DFT results

GGA-PBEsol gives a neutral Si vacancy (site 1 of 2) in GeSi3O8 (space group P2/m) (48-atom cell) an average outward relaxation of the first-neighbor shell around the defect of 0.133 Å and a maximum host-atom displacement of 0.168 Å.
GGA-PBE gives a neutral C vacancy (V_C) (next to 2 Si and 2 Ta) in orthorhombic TiSiTaC3 (space group Imm2, orthorhombic) (30-atom cell) an average outward relaxation of the first-neighbor shell around the defect of -0.032 Å and a maximum host-atom displacement of 0.168 Å.
GGA-PBE predicts that a neutral W vacancy (site 2 of 2) in W3MoSi8 (space group Cmmm) (36-atom cell) has an average outward relaxation of the first-neighbor shell around the defect of -0.045 Å and a maximum host-atom displacement of 0.081 Å.
GGA-PBE predicts that a neutral C vacancy (V_C) in orthorhombic HfZr2CN2 (space group Immm, orthorhombic) (30-atom cell) has an average outward relaxation of the first-neighbor shell around the defect of 0.088 Å and a maximum host-atom displacement of 0.095 Å.
r²SCAN predicts that a neutral O vacancy (next to 1 Ge, 1 Si and 1 Sn) in Sn2SiGeO8 (space group Immm) (24-atom cell) has an average outward relaxation of the first-neighbor shell around the defect of -0.179 Å and a maximum host-atom displacement of 0.700 Å.
GGA-PBEsol gives a neutral N vacancy (V_N) in cubic InN (32-atom cell) an average outward relaxation of the first-neighbor shell around the defect of -0.046 Å and a maximum host-atom displacement of 0.046 Å.
GGA-PBE predicts that a neutral Te vacancy (V_Te) (next to 3 Cd and 1 Zn) in rhombohedral CdZnTe2 (space group R3m, rhombohedral) (28-atom cell) has an average outward relaxation of the first-neighbor shell around the defect of -0.386 Å and a maximum host-atom displacement of 0.776 Å.
GGA-PBEsol gives a neutral As vacancy (V_As) in InAs (32-atom cell) an average outward relaxation of the first-neighbor shell around the defect of -0.303 Å and a maximum host-atom displacement of 0.303 Å.
GGA-PBEsol gives a neutral Na vacancy in NaBS2 (space group P21/c) (32-atom cell) an average outward relaxation of the first-neighbor shell around the defect of 0.058 Å and a maximum host-atom displacement of 0.572 Å.
GGA-PBE predicts that a neutral Ag vacancy (V_Ag) in trigonal LiAg2 (space group P-3m1, trigonal) (27-atom cell) has an average outward relaxation of the first-neighbor shell around the defect of -0.026 Å and a maximum host-atom displacement of 0.034 Å.
DFT-LDA predicts that a neutral Cd vacancy (V_Cd) in trigonal CaCdSn (space group P31m, trigonal) (27-atom cell) has an average outward relaxation of the first-neighbor shell around the defect of -0.046 Å and a maximum host-atom displacement of 0.182 Å.
GGA-PBEsol gives a neutral Sn-on-Si antisite (Sn_Si) (site 1 of 4) in orthorhombic SnSi4Ge5 (space group Imm2, orthorhombic) (30-atom cell) an average outward relaxation of the first-neighbor shell around the defect of 0.167 Å and a maximum host-atom displacement of 0.183 Å.
r²SCAN predicts that a neutral Zn vacancy in Ba2ZnWO6 (space group Fm-3m) (40-atom cell) has an average outward relaxation of the first-neighbor shell around the defect of 0.050 Å and a maximum host-atom displacement of 0.066 Å.
GGA-PBEsol predicts that a neutral W vacancy in WO3 (space group Pm-3m) (32-atom cell) has an average outward relaxation of the first-neighbor shell around the defect of 0.027 Å and a maximum host-atom displacement of 0.027 Å.
r²SCAN predicts that a neutral Al vacancy (V_Al) (next to 8 Al, 3 Mo and 1 Ti) in monoclinic TiMoAl6 (space group C2/m, monoclinic) (24-atom cell) has an average outward relaxation of the first-neighbor shell around the defect of -0.050 Å and a maximum host-atom displacement of 0.206 Å.
PBE+D3(BJ) predicts that a neutral S vacancy (site 2 of 2) in 3R-MoS2 (space group R3m) (under +1.5% of biaxial strain in the (0001) plane, 36-atom cell) has an average outward relaxation of the first-neighbor shell around the defect of -0.008 Å and a maximum host-atom displacement of 0.072 Å.
GGA-PBE gives a neutral Sn-on-Ti antisite (Sn_Ti) (site 2 of 3) in monoclinic Ti5SnN6 (space group C2/m, monoclinic) (24-atom cell) an average outward relaxation of the first-neighbor shell around the defect of 0.015 Å and a maximum host-atom displacement of 0.157 Å.
PBE+D3(BJ) gives a neutral Se-on-Mo antisite (Se_Mo) in trigonal WMoSe4 (space group P-3m1, trigonal) (36-atom cell) an average outward relaxation of the first-neighbor shell around the defect of 0.152 Å and a maximum host-atom displacement of 0.200 Å.
GGA-PBEsol gives a neutral As-on-Sn antisite (As_Sn) in rock-salt SnAs (32-atom cell) an average outward relaxation of the first-neighbor shell around the defect of -0.080 Å and a maximum host-atom displacement of 0.080 Å.
GGA-PBEsol predicts that a neutral Hf-on-Cu antisite (Hf_Cu) in C11b Hf2Cu (under -0.8% of biaxial strain in the (001) plane, 27-atom cell) has an average outward relaxation of the first-neighbor shell around the defect of 0.031 Å and a maximum host-atom displacement of 0.074 Å.
DFT-LDA gives a neutral Cu-on-Ge antisite in Cu2ZnGeSe4 (space group I-4) (32-atom cell) an average outward relaxation of the first-neighbor shell around the defect of -0.071 Å and a maximum host-atom displacement of 0.100 Å.
rev-vdW-DF2 gives a neutral Se vacancy in TiMoSeTe3 (space group P3m1) (24-atom cell) an average outward relaxation of the first-neighbor shell around the defect of 0.362 Å and a maximum host-atom displacement of 0.899 Å.
GGA-PBE gives a neutral Si vacancy (V_Si) in zinc-blende SiC (54-atom cell) an average outward relaxation of the first-neighbor shell around the defect of 0.188 Å and a maximum host-atom displacement of 0.188 Å.
GGA-PBEsol gives a neutral In-on-Al antisite (In_Al) in orthorhombic InAlAsBi (space group Pmm2, orthorhombic) (32-atom cell) an average outward relaxation of the first-neighbor shell around the defect of 0.140 Å and a maximum host-atom displacement of 0.152 Å.